DFT results

Formula & Symmetry & Case & Theory & Remark & Result \\
\hline
La$_2$NSeF & C2/m, #12 & - & PBEsol & - & volume 21.4 Å³/atom \\
CrIrAl$_2$(110) surface & Fm$\bar{3}$m, #225 & t$_{film}$ = 6.4 Å & PET-OMat-S (machine-learned potential) & - & surface energy 1.63 J/m2 \\
Sc$_3$NiC$_4$ & Immm, #71 & - & MS-B86bl & doubtful: it includes the strain energy of another functional's geometry & formation energy -0.46 eV/atom \\
CaScSe$_2$(10$\bar{1}$0) surface & R$\bar{3}$m, #166 & t$_{film}$ = 3.4 Å & SOGGA & doubtful: it includes the strain energy of another functional's geometry & surface energy 1.00 J/m2 \\
AlP3 & R-3m & (11-20) surface, 10.6 Å film & r²SCAN+rVV10 & - & electron affinity 4.97 eV \\
Hf2Zr2WC5 & R3m & Nb substituting for Hf (site 2 of 2), 1 in 6 & HSE06 & doubtful: the cells may differ in a second way, such as a distortion that only some of them made, so their differences needn't come from the stated change & substitution energy 0.34 eV \\
Ru$_3$CuAl$_2$ & P$\bar{3}$m1, #164 & - & HSE06 & - & computed band gap 0.00 eV \\
CuNiSbS3 & P212121 & (001) surface, 12.1 Å film & r²SCAN & - & surface energy 0.32 J/m2 \\
RhSb(001) surface & Pnma, #62 & t$_{film}$ = 12.6 Å & PBEsol & - & work function 4.63 eV \\
Sr4SnSiO8 & F222 & - & DD-r²SCANH & - & computed band gap 5.87 eV \\
SrAuP & P63/mmc & (11-20) surface, 6.5 Å film & HSE06 & - & electron affinity 3.56 eV \\
Rb$_2$Bi$_2$O$_5$ & P1, #1 & - & AM05 & doubtful: the cells may differ in a second way, such as a distortion that only some of them made, so their differences needn't come from the stated change & electron effective mass 2.10 m_e \\